r²SCAN+D4 predicts that W2TeSeS2 in Pm, No. 6 has a calculated minimum vertical gap of the isolated monolayer minus its band gap of 0.12 eV, an ionisation energy of a free-standing layer of 5.39 eV, a vacuum level difference across the freestanding monolayer of 1.19 eV, a calculated bulk-to-monolayer band-gap widening of 0.63 eV and a net magnetic moment per unit area of a freestanding monolayer of 0 μB per nm².
r²SCAN+rVV10 predicts that YScSe3 in Pnma, No. 62 has a cell volume per atom of 22 Å3/atom.